First-principles data

Compound	Symmetry	Method	Remark	Longitudinal speed of sound in a polycrystal [km/s]	Transverse speed of sound in a polycrystal [km/s]	Elastic Debye temperature [K]
orthorhombic GaCo5C2	Immm	GGA-PBEsol	not the ground state	6.779	3.490	552.7
monoclinic Ni2ZnBa3O6	C2	GGA-PBEsol	-	4.807	2.332	309.4
rhombohedral NiCoRhIr	R3m	GGA-PBEsol	-	5.795	3.199	459.1
SnPtGe	F-43m	PET-MAD-S 1.6 (machine-learned potential)	-	3.379	1.392	171.5
YMn3Al4O12	Im-3	SevenNet-0 (machine-learned potential)	not the ground state	8.250	4.777	744.8
orthorhombic Pd5Co	Cmmm	r²SCAN	-	4.762	2.287	313.9
monoclinic PtPd2B2	C2	GGA-PBEsol	-	5.091	2.395	351.4
orthorhombic BiSn2InCu4	Pmm2	GGA-PBEsol	-	3.890	2.004	251.1
tetragonal MoVTa4	I4/mmm	GGA-PBEsol	-	4.583	2.168	285.4
cubic PtCaP	P213	PET-OMat-S (machine-learned potential)	-	4.210	1.927	236.4
CaMn2Bi2	P21/m	GGA-PBEsol	not the ground state	3.111	1.772	204.7
monoclinic ordered BaIrAl0.5In3.5	P2/m	GGA-PBEsol	-	3.526	2.002	229.4
monoclinic Ga2AlLa3Ca6N3	C2/m	r²SCAN	-	5.180	3.035	347.1
orthorhombic CuPd6Fe2	Fmmm	GGA-PBEsol	-	4.971	2.377	332.6
vacancy-ordered double perovskite rubidium hexachlorotitanate(IV)	Fm-3m	HSE06	-	2.658	1.477	159.6
tetragonal Ni2FeNb	I4/mmm	GGA-PBEsol	-	6.147	3.231	469.8
orthorhombic Al3Mn	Fmmm	GGA-PBEsol	-	7.584	4.466	614.9
monoclinic ordered Al0.8In0.2As0.4Sb0.6	Cm	PET-MAD-S 1.6+D3(BJ) (machine-learned potential)	-	4.598	2.545	280.0
monoclinic Al2In2BAs3P2	Cm	PET-OMat-S+D3(BJ) (machine-learned potential)	-	5.283	2.910	347.8
tetragonal Zn2CoFeHf8	I4/mmm	r²SCAN	-	4.092	2.259	282.9
monoclinic Sc3YSi6Ge6	Cm	GGA-PBEsol	-	6.002	3.569	452.2
Mn6Co5Ge	Cmmm	GGA-PBEsol	-	6.423	3.550	521.4
Ta5VRhNi	Pmm2	GGA-PBEsol	-	4.992	2.663	353.1
orthorhombic Pd15Nb2HfSi3	Cmmm	GGA-PBEsol	-	5.221	2.499	338.5